* F-43m InAs(100) on F-43m ScNiSb(100), fit 3: r2SCAN+rVV10 work of separation W_sep 2.06 J/m^2, minimum interfacial distance 2.37 Å, dipole potential step across the interface 0.284 eV